* wurtzite BP: DFT (r2SCAN) effective LO phonon energy ħω_LO 101 meV
* Ba3SrN2F2 (space group Cm): DFT (r2SCAN) effective LO phonon energy ħω_LO 43 meV
* rock-salt CaTe: r2SCAN+rVV10 and r2SCAN effective LO phonon energy ħω_LO 28 meV
* RuSe2 (space group Pa-3): DFT (r2SCAN) effective LO phonon energy ħω_LO 36 meV
* Ba3Ag2Te4 (space group C2/m): r2SCAN+rVV10 and r2SCAN effective LO phonon energy ħω_LO 16 meV
* LiBaSb (space group P6_3/mmc, hexagonal): r2SCAN+rVV10 and r2SCAN effective LO phonon energy ħω_LO 18 meV
* wurtzite ZnO (space group P63mc): DFT (r2SCAN) effective LO phonon energy ħω_LO 70 meV
* gamma-PdCl2 (space group P2_1/c, monoclinic): r2SCAN+rVV10 and r2SCAN effective LO phonon energy ħω_LO 36 meV
* TaNbO5 (space group Cc, monoclinic): DFT (r2SCAN) effective LO phonon energy ħω_LO 82 meV
* Ga4Sb3As (space group I-42m): r2SCAN+rVV10 and r2SCAN effective LO phonon energy ħω_LO 30 meV
* SiPN3 (space group P21): DFT (r2SCAN) effective LO phonon energy ħω_LO 117 meV
* CsMnO4 (space group Pnma, orthorhombic): DFT (r2SCAN) effective LO phonon energy ħω_LO 17 meV
* double perovskite Sr2ZnUO6: DFT (r2SCAN) effective LO phonon energy ħω_LO 56 meV
* hexagonal perovskite RbMgH3 (space group P6_3/mmc, hexagonal): DFT (r2SCAN) effective LO phonon energy ħω_LO 122 meV
* Cu6TaVS8 (space group P-4m2, tetragonal): DFT (r2SCAN) effective LO phonon energy ħω_LO 44 meV
* Ge3AsP2 (space group C2/m, monoclinic): r2SCAN+rVV10 and r2SCAN effective LO phonon energy ħω_LO 34 meV
* RhSbSe (space group P213): DFT (r2SCAN) effective LO phonon energy ħω_LO 26 meV
* ordered Mg0.5Zn0.5WN2 (space group P-3m1, trigonal): DFT (r2SCAN) effective LO phonon energy ħω_LO 36 meV
* LaInS3 (space group Pnma, orthorhombic): DFT (r2SCAN) effective LO phonon energy ħω_LO 34 meV
* NaY3SiS7 (space group P63): DFT (r2SCAN) effective LO phonon energy ħω_LO 36 meV
* La2ThS5 (space group Pnma): DFT (r2SCAN) effective LO phonon energy ħω_LO 35 meV
* Y2Zr2O5Se2 (space group I4/mmm, tetragonal): DFT (r2SCAN) effective LO phonon energy ħω_LO 59 meV
* ZrSnSe4 (space group Imm2): r2SCAN+rVV10 and r2SCAN effective LO phonon energy ħω_LO 18 meV
* TbPtSb (space group F-43m, cubic): DFT (r2SCAN) effective LO phonon energy ħω_LO 17 meV